Calculated properties

Zn<sub>2</sub>CdBeTe<sub>4</sub> (P-4m2) was studied in PBE0, where its calculated band gap equals 2.97 eV.

SnZnAg<sub>2</sub>S<sub>4</sub> (I-42m) (under biaxial strain of +1% in the (110) plane) was studied in GGA-PBEsol, where its energy relative to the unstrained structure equals 1.430 meV atom⁻¹ and its mean in-plane stress (negative in compression) equals 1.032 GPa.

ZrTe<sub>2</sub> (P2<sub>1</sub>/m) was studied in r²SCAN, where its calculated density equals 6.445 g/cm³, its average nearest-neighbor distance ⟨d<sub>NN</sub>⟩ equals 2.943 Å, its lattice parameter a equals 5.838 Å, its lattice parameter b equals 4.229 Å, its c equals 7.598 Å and its β angle of the conventional unit cell equals 107.9 °. When ZrTe2 (P-3m1) is measured, the density is 6.38 g/cm³.

Within GGA-PBEsol, Nb<sub>2</sub>Ca<sub>3</sub>O<sub>8</sub> (C2/m) is found to have a static dielectric constant ε<sub>0</sub> of 9.3. Experimentally, Nb2Ca3O8 (phase not stated) has a static permittivity of 41 (ceramic, at 8.6 GHz).